First-principles data

According to r²SCAN, the (100) facet of Li2PtSb (space group No. 216) (a half-occupied layer of LiSb termination above LiPt) has a work function φ of 3.85 eV.
According to r²SCAN, the (102) facet of Ba2LaCu2TaO8 (space group No. 123) (a half-occupied layer of LaO termination above O) has a work function φ of 4.45 eV.
At the r²SCAN level, the (011) surface of Ga2VO4 (space group Imma) (ending in half a plane of Ga over Ga and O) shows a work function φ of 4.41 eV.
At the r²SCAN level, the (100) facet of CoIrP (space group No. 216) (P termination above CoIr) shows a work function φ of 4.88 eV.